Crystal  Symmetry  Case  Method  Remark  Result
La3Pt2  No. 148  r2SCAN lattice parameters and atomic positions  LAK + Boltzmann transport with a constant mean free path  the same calculation in r2SCAN missed its lab check; the mean Hall coefficient's sign depends on the scattering that is assumed  295 K ordinary Hall coeff. (low field, B along a, − for electrons, + for holes) -1.28 ×10⁻¹⁰ m³/C; ordinary weak-field Hall coefficient at 295 K with the field along the c axis (negative for electron-like carriers) 3.35 ×10⁻¹⁰ m³/C; direction-averaged ordinary low-field Hall coefficient RH at 295 K (negative for electrons) 0.263 ×10⁻¹⁰ m³/C
gaseous Ge(hmds)⁻  -  triplet, anion of: (bis(trimethylsilyl)amido)germanium  r2SCAN-D4//ωB97X-D3(BJ)  the singlet is spin-contaminated, so the true gap is probably about twice this  ΔE_elec(singlet − triplet) 0.19 eV
amorphous HfO2 surface bearing 6.7 OH groups per nm²  -  WF6 adsorbed, lateral cell area: 1.19 nm²  transition-state theory on HSE06-D3(BJ)//r2SCAN+rVV10  not checked against measurements; includes a rearrangement of the surface; one patch of a glass that a learned potential made  Arrhenius activation energy for molecular desorption (250 °C) 2.22 eV; log10 of the rate constant for non-dissociative desorption in s⁻¹ at 150 °C -9.0; log10 of the rate constant for non-dissociative desorption in s⁻¹ at 250 °C -4.0; log10 of the rate constant for non-dissociative desorption in s⁻¹ at 350 °C -0.5; log10 of the rate constant for non-dissociative desorption in s⁻¹ at 450 °C 1.9
isolated neutral V–Ni atom pair  -  lowest-lying state found, measured from the free-atom dissociation limit  scalar-relativistic LDA  not checked against measurements  interatomic potential at 1.1 Å 31.98 eV; interatomic potential at 1.2 Å 16.61 eV; interatomic potential at 1.3 Å 7.659 eV; interatomic potential at 1.4 Å 2.521 eV; interatomic potential at 1.5 Å -0.439 eV; interatomic potential at 1.6 Å -2.142 eV
amorphous oxide with a metal composition of In:Ga:Zn = 2:1:2  -  Zn atom (bonded to 4 O; 3.14 Å from the defect) at an O vacancy holding one H (charge +1; as H on metal; the missing O was bonded to 2 In, 1 Ga and 1 Zn; nearest metals Zn at 1.9 Å, In at 2.2 Å, Ga at 2.4 Å, In at 2.6 Å and Zn at 3.1 Å)  DFT (r2SCAN)  not checked against measurements; a learned potential made the glass; without the cell's charged background, about 0.2 eV higher per unit of positive charge; with the core hole its sign may differ  Zn 1s binding energy shift without final-state effects, relative to the Zn average in the defect-free film 0.04 eV; ΔEB(Zn 1s, initial state) with respect to the same site in the defect-free cell 0.14 eV
monoclinic (P21/c) ZrO2 with Pb on 3.12% of the cation sites and compensating vacancies on 1.56% of the O sites  -  stress-free, one quasi-random Zr31PbO63 cell  DFT (r2SCAN)  not checked against measurements  ⟨ε∞⟩ 4.92
B1-MgO/B1-BeO (001) superlattice  -  4 and 2 cation planes in turn, stress-free, space group Pmn21, pseudocubic axes a ≤ b, single domain at 0 K and fixed strain  r2SCAN+rVV10 with PBEsol's Born charges and ε∞  not checked against measurements; the rock-salt cell is probably only metastable; r2SCAN+rVV10 misses the rise in permittivity seen in real (Be,Mg)O films  directionally averaged static relative permittivity εr 10.9; out-of-plane static dielectric constant 12.0; static εr (E ∥ a) 10.4; total (electronic + ionic) dielectric constant along b 10.4; static dielectric constant along c 12.0
diamond cubic silicon  -  substitutional C dopant adjacent to the H interstitial, q = +1, C3v  DFT (r2SCAN)  -  bond length r(C–H) at the defect centre (64-site cell) 1.115 angstrom; net integrated spin magnetization 0 μB